DFT results

We ran r2SCAN meta-GGA on Pd5CuZn6 (Cmmm, No. 65) and found that its avg. Bader charge (Pd) is -0.50 e, its avg. Bader charge (Cu) is -0.01 e and its avg. Bader charge (Zn) is 0.42 e.